Computed values

BaTiO3 in Amm2, +1% biaxial strain in the (001) plane / DFT-PBEsol / lowest optical phonon at the zone centre (negative if imaginary) -153.0 cm⁻¹ / mean electronic relative permittivity 6.096 / long-wavelength refractive index (mean over directions) 2.469; vs measured: unstrained BaTiO3 (P4mm): electronic permittivity = 5.4; unstrained BaTiO3 (orthorhombic, Amm2): refractive index = 2.395 (at 589 nm, least principal value)
ordered In₀.₂₅Ga₀.₅Al₀.₂₅P in P-4m2, +4.5% uniaxial strain along [001], other dimensions held / PET-OMat-S (machine-learned potential) / energy relative to the unstrained cell 15.38 meV/atom / uniaxial stress, positive in tension 4.850 GPa
Fe₂Co₃Ni₃ in Pmmm / rev-vdW-DF2 / net magnetic moment 1.5 μB/atom
TaNb3Se8 in P2/m / GFN1-xTB (tight binding) / density of states within about 0.4 eV of the Fermi level 1.239 states/eV per atom
ordered In₀.₅Ga₀.₅Bi in P-4m2 / DFT-PBEsol / density 7.195 g/cm³ / mean distance to the nearest neighbour 2.797 Å / lattice constant a 4.611 Å / lattice constant c 6.539 Å / mean distance from the Bi site to its 4 nearest neighbours 2.828 Å
HfSn in Pm-3m / DFT (r2SCAN) / theoretical band gap 0.0 eV
matlockite-type SrFCl in P4/nmm, +2.4% biaxial strain in the (001) plane, other dimensions held / DFT-PBEsol / theoretical band gap 5.8 eV
B₅N₄P in R3m, -3% biaxial strain in the (0001) plane / PET-MAD-S 1.6 (machine-learned potential) / energy relative to the unstrained cell 27.12 meV/atom / mean in-plane stress, positive in tension -21.91 GPa